When Mo(CH₂CHCH₂)₄(ads) on CH₂CHCH₂-precovered Mo(110) with a CH₂CHCH₂ areal density of 2.9 × 10^14 cm⁻² (1.75 nm² cell) is calculated with RPBE//rev-vdW-DF2 (remark: the same calculation in rev-vdW-DF2 missed its lab check on clean surfaces; the layer rearranges into a higher form than its reference, and a lower one may exist; the search may have missed a lower arrangement of the layer; it binds differently on the clean surface), the ΔE_ads relative to the clean surface (positive = weaker adsorption) is 1.47 eV.